Formula	Symmetry	Method	Remark	Formation energy per atom [eV per atom]
TaMoSi3C5	P3m1, #156	RPA@PBEsol	doubtful: it includes the strain energy of another functional's geometry	0.02
Cd4SnSe2Te3	R-3m, #166	r²SCAN	-	-0.45
Ga5N2Sb3	R3m, #160	PBEsol	-	0.17
Sn3As2Se6	P-3, #147	LDA	doubtful: it includes the strain energy of another functional's geometry	-0.17
Ir2PbB2	I4/mmm	SCAN	doubtful: it includes the strain energy of another functional's geometry	0.06
SrCaInN	Cmcm, #63	PBEsol	-	-0.69
SrPdNiZn5	Imm2, #44	r²SCAN	-	-0.27
AgSn	Cmmm	SCAN	-	0.15
Al3Te2Se2	C2/m, #12	HSE06	-	-0.58
Rh2CuAl3	P4/mmm, #123	optB88-vdW	-	-0.78
RhSnS	P21/c, #14	PET-MAD-S 1.6 (machine-learned potential)	-	-0.62
TaCo7	Fm-3m, #225	HSE06	doubtful: it includes the strain energy of another functional's geometry	-0.15
Zn8S5Se2Te	P3m1	rMS-RPBEl	doubtful: it includes the strain energy of another functional's geometry	-0.61
SnReF6	R-3, #148	HSE06	doubtful: it includes the strain energy of another functional's geometry	-2.22
ordered Cd0.75Zn0.25Te	R3m, #160	PBEsol	-	-0.37
CH3SnNO	Pnma, #62	SCAN+rVV10	doubtful: it includes the strain energy of another functional's geometry	-0.14
Bi2GaSbTe6	Cm, #8	HSE06	doubtful: it includes the strain energy of another functional's geometry	-0.21
CuPdSn6	R-3, #148	SevenNet-l3i5 (machine-learned potential)	-	-0.08
Au2CuIn	Fm-3m, #225	r²SCAN	-	-0.10
In3BN2As2	Cm, #8	r²SCAN	-	-0.04
ordered Nb2WSi1.5Ge0.5	Cm, #8	PBEsol	-	-0.49
ordered SbGaS0.5Se2.5	P-3m1, #164	PBEsol+D3	doubtful: it includes the strain energy of another functional's geometry	-0.37
Ti3Ni5Al2	P4/mmm, #123	r²SCAN	-	-0.49
Pb3SiO	Pm-3m	r²SCAN	-	-0.05
CdGeSe	P3m1, #156	mBEEF	doubtful: it includes the strain energy of another functional's geometry	0.03
LuYTl6	P4/mmm	r²SCAN	-	-0.24
Ga2Al2NSb3	Cm, #8	PBEsol	-	-0.11
BaBiCuSe3	Cmcm, #63	MACE-MPA-0 (machine-learned potential)	-	-0.90
MnRu2Al3	P4/mmm, #123	PBEsol	-	-0.51
LaCe5IrSe2	Amm2, #38	r²SCAN	-	-1.00
Ga6AsBi5	R3, #146	PBEsol	-	0.03
Rb2GeBr3Cl2I	P1	PBEsol	-	-1.28